α-cristobalite SiO2(101) at a hydroxyl coverage of 4.9 nm⁻² (one OH per silanol Si), reaction O-SiHCl2* + H2O2 → O-SiHCl(OOH)* + HCl (co-reactant's ligand exchange; following O-H* + SiHCl3 → O-SiHCl2* + HCl; the grafted Si is bonded to one O of the surface), 1.63 nm² surface cell | transition-state theory on RPBE//r²SCAN+rVV10 (remark: r2SCAN+rVV10 missed its lab check on barriers; a higher saddle may lie on the way) | log10 of the rate of crossing the barrier in s⁻¹ (from the gas at 1 Torr, per free site, 100 °C) -10.9 | log10 of the rate of crossing the barrier in s⁻¹ (from the gas at 1 Torr, per free site, 200 °C) -8.7 | log10 of the rate of crossing the barrier in s⁻¹ (from the gas at 1 Torr, per free site, 300 °C) -7.3 | log10 of the rate of crossing the barrier in s⁻¹ (from the gas at 1 Torr, per free site, 400 °C) -6.3
H-terminated Ge(100)-(2×1) (one H per dimer atom), etch step (*Ge)2(*GeH)Ge(NH2) + H2O(g) → (*Ge)2Ge(NH2)(OH) + *GeH2 (H2O breaking the Ge-Ge dimer bond), 1.28 nm² supercell | transition-state theory on rev-vdW-DF2//r²SCAN+rVV10 (remark: r2SCAN+rVV10 missed its lab check on barriers) | log10 of the rate of crossing the barrier in s⁻¹ (from the gas at 1 Torr, per free site, 25 °C) -9.7 | log10 of the rate of crossing the barrier in s⁻¹ (from the gas at 1 Torr, per free site, 250 °C) -4.4 | log10 of the rate of crossing the barrier in s⁻¹ (from the gas at 1 Torr, per free site, 600 °C) -1.3 | log10 of the rate constant of crossing the barrier in s⁻¹ (from the adsorbed state, 25 °C) -5.6 | log10 of the rate constant of crossing the barrier in s⁻¹ (from the adsorbed state, 250 °C) 2.2 | log10 of the rate constant of crossing the barrier in s⁻¹ (from the adsorbed state, 600 °C) 6.4